| compound | space group | method | remark | enthalpy of formation [eV per atom] |
|---|---|---|---|---|
| Co-Sn compound CoSn4 | Ccce | GGA-PBEsol | - | -0.12 |
| niobium molybdenum germanide (NbMoGe2) | Imm2 | GGA-PBEsol | - | -0.16 |
| Ba2HfS2Se2 | I4/mmm | DFT-LDA | doubtful: it includes the strain energy of another functional's geometry | -2.12 |
| Ca2F2Li2SeTe | P4mm | HSE | - | -2.47 |